DFT results

| Formula | Case | Functional | Centre-to-ligand Ir–O distance [Å] | Centre-to-ligand Ir–N distance [Å] | θ_N-Ir-N [°] | Smallest angle between Ir–N and Ir–O bonds at the same Ir atom [°] | Widest N–Ir–O angle [°] | θ_O-Ir-O [°] |
|---|---|---|---|---|---|---|---|---|
| gaseous Ir(dmae)2 | name: bis(2-dimethylaminoethoxo)iridium | ωB97X-D3(BJ) | 1.965 | 2.092 | 180 | 85 | 95 | 178 |